ωB97M-V//ωB97X-D3(BJ) run on gas-phase dissociation SnMeCl⁺ → SnMe + Cl⁺ (remark: not checked against measurements) finished: dissociation energy D_0 = 8.43 eV